Simulation summary

Sr2Ni3PtSn4 (P-4m2) was studied in r²SCAN, where its interband imaginary permittivity ε″ at 0.5 eV equals 85, its interband imaginary permittivity ε″ at 0.75 eV equals 52, its interband imaginary permittivity ε″ at 1 eV equals 28, its interband imaginary permittivity ε″ at 1.25 eV equals 19, its interband imaginary permittivity ε″ at 1.5 eV equals 16 and its interband imaginary permittivity ε″ at 2 eV equals 10.
Ca3PdPt2 (Cmmm) was studied in r²SCAN, where its interband imaginary permittivity ε″ at 3 eV equals 4.9 and its interband imaginary permittivity ε″ at 5 eV equals 3.8.
Within r²SCAN, ScMgPt2 (Cmmm) is found to have an interband imaginary permittivity ε″ at 3 eV of 6.7 and an interband imaginary permittivity ε″ at 5 eV of 11.
Within r²SCAN, HfRe2 (P63/mmc) is found to have an interband imaginary permittivity ε″ at 0.5 eV of 76, an interband imaginary permittivity ε″ at 0.75 eV of 49, an interband imaginary permittivity ε″ at 1 eV of 37, an interband imaginary permittivity ε″ at 1.25 eV of 31, an interband imaginary permittivity ε″ at 1.5 eV of 35 and an interband imaginary permittivity ε″ at 2 eV of 37.